Computed values

Task: estimate the MACE-MPA-0 (machine-learned potential) result for monoclinic ordered W0.2Mo0.8 (C2/m).
Answer: volume 15.7 Å³/atom